compound, system, theory, remark, result
gas-phase reaction [Sr(OEt)2]2 → 2 Sr(OEt)2, -, a collision-limit estimate on PBE0-D3(BJ), not checked against measurements, log10 of the upper-bound first-order rate constant (s⁻¹) in the high-pressure limit at 200 °C -5.4; log10 of the upper-bound first-order rate constant (s⁻¹) in the high-pressure limit at 300 °C -0.9; log10 of the upper-bound first-order rate constant (s⁻¹) in the high-pressure limit at 400 °C 2.3
gas-phase reaction [InH2Et]2 → 2 InH2Et, -, a collision-limit estimate on PBE0-D3(BJ), not checked against measurements, log10 of the upper-bound first-order rate constant (s⁻¹) in the high-pressure limit at 200 °C 7.9; log10 of the upper-bound first-order rate constant (s⁻¹) in the high-pressure limit at 300 °C 10.0; log10 of the upper-bound first-order rate constant (s⁻¹) in the high-pressure limit at 400 °C 11.4
gas-phase reaction Al(NH2)3 → Al(NH2)2 + NH2, -, a collision-limit estimate on CCSD(T)//PBE0-D3(BJ), not checked against measurements; a structure keeps a stray imaginary mode, log10 of the upper-bound first-order rate constant (s⁻¹) in the high-pressure limit at 200 °C -30.7; log10 of the upper-bound first-order rate constant (s⁻¹) in the high-pressure limit at 300 °C -22.2; log10 of the upper-bound first-order rate constant (s⁻¹) in the high-pressure limit at 400 °C -16.2
gas-phase reaction MoF5 → MoF4 + F, -, a collision-limit estimate on CCSD(T)//PBE0-D3(BJ), not checked against measurements, log10 of the upper-bound first-order rate constant (s⁻¹) in the high-pressure limit at 200 °C -25.3; log10 of the upper-bound first-order rate constant (s⁻¹) in the high-pressure limit at 300 °C -17.9; log10 of the upper-bound first-order rate constant (s⁻¹) in the high-pressure limit at 400 °C -12.7
the gas-phase reaction Fe(iPrCp)2 → Fe(iPrCp) + iPrCp, -, a collision-limit estimate on r2SCAN-D4//PBE0-D3(BJ), not checked against measurements; a ground state's spin is unsure, log10 of the upper-bound first-order rate constant (s⁻¹) in the high-pressure limit at 200 °C -26.1; log10 of the upper-bound first-order rate constant (s⁻¹) in the high-pressure limit at 300 °C -17.4; log10 of the upper-bound first-order rate constant (s⁻¹) in the high-pressure limit at 400 °C -11.3
gas-phase reaction Hf(NCO)4 → Hf(NCO)3 + NCO, -, a collision-limit estimate on CCSD(T)//PBE0-D3(BJ), not checked against measurements, log10 of the upper-bound first-order rate constant (s⁻¹) in the high-pressure limit at 200 °C -39.1; log10 of the upper-bound first-order rate constant (s⁻¹) in the high-pressure limit at 300 °C -28.9; log10 of the upper-bound first-order rate constant (s⁻¹) in the high-pressure limit at 400 °C -21.7
gas-phase reaction MgCp(OtBu) → MgCp + OtBu, -, a collision-limit estimate on r2SCAN-D4//PBE0-D3(BJ), not checked against measurements, log10 of the upper-bound first-order rate constant (s⁻¹) in the high-pressure limit at 200 °C -22.7; log10 of the upper-bound first-order rate constant (s⁻¹) in the high-pressure limit at 300 °C -15.3; log10 of the upper-bound first-order rate constant (s⁻¹) in the high-pressure limit at 400 °C -10.1
gas-phase reaction GeMeCl3 → GeMeCl2 + Cl, -, a collision-limit estimate on r2SCAN-D4//PBE0-D3(BJ), not checked against measurements, log10 of the upper-bound first-order rate constant (s⁻¹) in the high-pressure limit at 200 °C -24.8; log10 of the upper-bound first-order rate constant (s⁻¹) in the high-pressure limit at 300 °C -17.4; log10 of the upper-bound first-order rate constant (s⁻¹) in the high-pressure limit at 400 °C -12.2
gas-phase reaction CH4 → CH3 + H, -, a collision-limit estimate on CCSD(T)//PBE0-D3(BJ), not checked against measurements, log10 of the upper-bound first-order rate constant (s⁻¹) in the high-pressure limit at 200 °C -31.0; log10 of the upper-bound first-order rate constant (s⁻¹) in the high-pressure limit at 300 °C -22.6; log10 of the upper-bound first-order rate constant (s⁻¹) in the high-pressure limit at 400 °C -16.6
gas-phase reaction SeCl(OH) → SeCl + OH, -, a collision-limit estimate on ωB97M-V//PBE0-D3(BJ), not checked against measurements, log10 of the upper-bound first-order rate constant (s⁻¹) in the high-pressure limit at 200 °C -12.7; log10 of the upper-bound first-order rate constant (s⁻¹) in the high-pressure limit at 300 °C -7.6; log10 of the upper-bound first-order rate constant (s⁻¹) in the high-pressure limit at 400 °C -4.0
gas-phase reaction SbI3 → SbI2 + I, -, a collision-limit estimate on PBE0-D3(BJ), not checked against measurements, log10 of the upper-bound first-order rate constant (s⁻¹) in the high-pressure limit at 200 °C -5.4; log10 of the upper-bound first-order rate constant (s⁻¹) in the high-pressure limit at 300 °C -1.5; log10 of the upper-bound first-order rate constant (s⁻¹) in the high-pressure limit at 400 °C 1.3
the gas-phase reaction Mo(OEt)4 → Mo(OEt)3 + OEt, -, a collision-limit estimate on ωB97M(2)//PBE0-D3(BJ), not checked against measurements, log10 of the upper-bound first-order rate constant (s⁻¹) in the high-pressure limit at 200 °C -16.0; log10 of the upper-bound first-order rate constant (s⁻¹) in the high-pressure limit at 300 °C -9.8; log10 of the upper-bound first-order rate constant (s⁻¹) in the high-pressure limit at 400 °C -5.4
gas-phase reaction Ru(CO)4(OH2) → Ru(CO)3(OH2) + CO, -, a collision-limit estimate on PBE0-D3(BJ), not checked against measurements, log10 of the upper-bound first-order rate constant (s⁻¹) in the high-pressure limit at 200 °C 5.3; log10 of the upper-bound first-order rate constant (s⁻¹) in the high-pressure limit at 300 °C 7.5; log10 of the upper-bound first-order rate constant (s⁻¹) in the high-pressure limit at 400 °C 9.0
the gas-phase reaction Al(SiCl3)Cl2 → AlCl2 + SiCl3, -, a collision-limit estimate on ωB97M(2)//PBE0-D3(BJ), not checked against measurements, log10 of the upper-bound first-order rate constant (s⁻¹) in the high-pressure limit at 200 °C -13.8; log10 of the upper-bound first-order rate constant (s⁻¹) in the high-pressure limit at 300 °C -8.2; log10 of the upper-bound first-order rate constant (s⁻¹) in the high-pressure limit at 400 °C -4.2
gas-phase reaction Ir(iPr-amd)(C2H4)2 → Ir(iPr-amd)(C2H4) + C2H4, "iPr-amd: N,N'-diisopropylacetamidinato", a collision-limit estimate on r2SCAN-D4//PBE0-D3(BJ), not checked against measurements, log10 of the upper-bound first-order rate constant (s⁻¹) in the high-pressure limit at 200 °C -2.9; log10 of the upper-bound first-order rate constant (s⁻¹) in the high-pressure limit at 300 °C 1.0; log10 of the upper-bound first-order rate constant (s⁻¹) in the high-pressure limit at 400 °C 3.7
gas-phase reaction MoO2Cl2(NH2Me) → MoO2Cl2 + MeNH2, -, a collision-limit estimate on ωB97M(2)//PBE0-D3(BJ), not checked against measurements, log10 of the upper-bound first-order rate constant (s⁻¹) in the high-pressure limit at 200 °C 8.9; log10 of the upper-bound first-order rate constant (s⁻¹) in the high-pressure limit at 300 °C 10.6; log10 of the upper-bound first-order rate constant (s⁻¹) in the high-pressure limit at 400 °C 11.8
gas-phase reaction Ge(SiMe3)Cl3 → GeCl3 + SiMe3, -, a collision-limit estimate on CCSD(T)//PBE0-D3(BJ), not checked against measurements, log10 of the upper-bound first-order rate constant (s⁻¹) in the high-pressure limit at 200 °C -17.7; log10 of the upper-bound first-order rate constant (s⁻¹) in the high-pressure limit at 300 °C -11.2; log10 of the upper-bound first-order rate constant (s⁻¹) in the high-pressure limit at 400 °C -6.6
gas-phase reaction AlH2(CF3) → AlH2 + CF3, -, a collision-limit estimate on CCSD(T)//PBE0-D3(BJ), not checked against measurements, log10 of the upper-bound first-order rate constant (s⁻¹) in the high-pressure limit at 200 °C -19.2; log10 of the upper-bound first-order rate constant (s⁻¹) in the high-pressure limit at 300 °C -12.8; log10 of the upper-bound first-order rate constant (s⁻¹) in the high-pressure limit at 400 °C -8.4
the gas-phase reaction InH2(NEtMe) → InH(NEtMe) + H, -, a collision-limit estimate on ωB97M(2)//PBE0-D3(BJ), not checked against measurements, log10 of the upper-bound first-order rate constant (s⁻¹) in the high-pressure limit at 200 °C -16.5; log10 of the upper-bound first-order rate constant (s⁻¹) in the high-pressure limit at 300 °C -10.7; log10 of the upper-bound first-order rate constant (s⁻¹) in the high-pressure limit at 400 °C -6.6
gas-phase reaction MoF3(OH)2 → MoF2(OH)2 + F, -, a collision-limit estimate on r2SCAN-D4//PBE0-D3(BJ), not checked against measurements, log10 of the upper-bound first-order rate constant (s⁻¹) in the high-pressure limit at 200 °C -32.6; log10 of the upper-bound first-order rate constant (s⁻¹) in the high-pressure limit at 300 °C -23.8; log10 of the upper-bound first-order rate constant (s⁻¹) in the high-pressure limit at 400 °C -17.7
the gas-phase reaction GeCl(OH)3 → Ge(OH)3 + Cl, -, a collision-limit estimate on CCSD(T)//PBE0-D3(BJ), not checked against measurements, log10 of the upper-bound first-order rate constant (s⁻¹) in the high-pressure limit at 200 °C -27.6; log10 of the upper-bound first-order rate constant (s⁻¹) in the high-pressure limit at 300 °C -19.8; log10 of the upper-bound first-order rate constant (s⁻¹) in the high-pressure limit at 400 °C -14.3
gas-phase reaction Ti(MeCp)(OH)3 → Ti(MeCp)(OH)2 + OH, -, a collision-limit estimate on CCSD(T)//PBE0-D3(BJ), not checked against measurements, log10 of the upper-bound first-order rate constant (s⁻¹) in the high-pressure limit at 200 °C -26.3; log10 of the upper-bound first-order rate constant (s⁻¹) in the high-pressure limit at 300 °C -18.6; log10 of the upper-bound first-order rate constant (s⁻¹) in the high-pressure limit at 400 °C -13.2
the gas-phase reaction PFCl2 → PCl2 + F, -, a collision-limit estimate on PBE0-D3(BJ), not checked against measurements, log10 of the upper-bound first-order rate constant (s⁻¹) in the high-pressure limit at 200 °C -34.6; log10 of the upper-bound first-order rate constant (s⁻¹) in the high-pressure limit at 300 °C -25.6; log10 of the upper-bound first-order rate constant (s⁻¹) in the high-pressure limit at 400 °C -19.2
the gas-phase reaction MoF5(NH2) → MoF5 + NH2, -, a collision-limit estimate on r2SCAN-D4//PBE0-D3(BJ), not checked against measurements, log10 of the upper-bound first-order rate constant (s⁻¹) in the high-pressure limit at 200 °C -7.4; log10 of the upper-bound first-order rate constant (s⁻¹) in the high-pressure limit at 300 °C -2.8; log10 of the upper-bound first-order rate constant (s⁻¹) in the high-pressure limit at 400 °C 0.4
the gas-phase reaction MoCpMe(CO)3 → MoMe(CO)3 + Cp, -, a collision-limit estimate on ωB97M-V//PBE0-D3(BJ), not checked against measurements, log10 of the upper-bound first-order rate constant (s⁻¹) in the high-pressure limit at 200 °C -24.8; log10 of the upper-bound first-order rate constant (s⁻¹) in the high-pressure limit at 300 °C -16.7; log10 of the upper-bound first-order rate constant (s⁻¹) in the high-pressure limit at 400 °C -11.1
gas-phase reaction SiCl2(NH2)2 → SiCl2(NH2) + NH2, -, a collision-limit estimate on ωB97M(2)//PBE0-D3(BJ), not checked against measurements, log10 of the upper-bound first-order rate constant (s⁻¹) in the high-pressure limit at 200 °C -33.2; log10 of the upper-bound first-order rate constant (s⁻¹) in the high-pressure limit at 300 °C -24.1; log10 of the upper-bound first-order rate constant (s⁻¹) in the high-pressure limit at 400 °C -17.8
the gas-phase reaction SiF4(NH3) → SiF4 + NH3, -, a collision-limit estimate on r2SCAN-D4//PBE0-D3(BJ), not checked against measurements, log10 of the upper-bound first-order rate constant (s⁻¹) in the high-pressure limit at 200 °C 13.0
gas-phase reaction Ru(EtCp)Me(CO)2 → Ru(EtCp)Me(CO) + CO, -, a collision-limit estimate on r2SCAN-D4//PBE0-D3(BJ), not checked against measurements, log10 of the upper-bound first-order rate constant (s⁻¹) in the high-pressure limit at 200 °C -6.9; log10 of the upper-bound first-order rate constant (s⁻¹) in the high-pressure limit at 300 °C -2.5; log10 of the upper-bound first-order rate constant (s⁻¹) in the high-pressure limit at 400 °C 0.6
gas-phase reaction CuCl(thf) → CuCl + THF, thf: tetrahydrofuran, a collision-limit estimate on PBE0-D3(BJ), not checked against measurements, log10 of the upper-bound first-order rate constant (s⁻¹) in the high-pressure limit at 200 °C 2.7; log10 of the upper-bound first-order rate constant (s⁻¹) in the high-pressure limit at 300 °C 5.2; log10 of the upper-bound first-order rate constant (s⁻¹) in the high-pressure limit at 400 °C 7.0
gas-phase reaction Ru(C6H6)(chd) → Ru(chd) + C6H6, "chd: 1,3-cyclohexadiene", a collision-limit estimate on r2SCAN-D4//PBE0-D3(BJ), not checked against measurements, log10 of the upper-bound first-order rate constant (s⁻¹) in the high-pressure limit at 200 °C -15.0; log10 of the upper-bound first-order rate constant (s⁻¹) in the high-pressure limit at 300 °C -9.1; log10 of the upper-bound first-order rate constant (s⁻¹) in the high-pressure limit at 400 °C -5.0
gas-phase reaction ZnMe(iBu) → ZnMe + iBu, -, a collision-limit estimate on ωB97M(2)//PBE0-D3(BJ), not checked against measurements, log10 of the upper-bound first-order rate constant (s⁻¹) in the high-pressure limit at 200 °C -14.3; log10 of the upper-bound first-order rate constant (s⁻¹) in the high-pressure limit at 300 °C -8.5; log10 of the upper-bound first-order rate constant (s⁻¹) in the high-pressure limit at 400 °C -4.4
gas-phase reaction Zn(vinyl)2 → Zn(vinyl) + vinyl, -, a collision-limit estimate on PBE0-D3(BJ), not checked against measurements, log10 of the upper-bound first-order rate constant (s⁻¹) in the high-pressure limit at 200 °C -17.3; log10 of the upper-bound first-order rate constant (s⁻¹) in the high-pressure limit at 300 °C -11.0; log10 of the upper-bound first-order rate constant (s⁻¹) in the high-pressure limit at 400 °C -6.5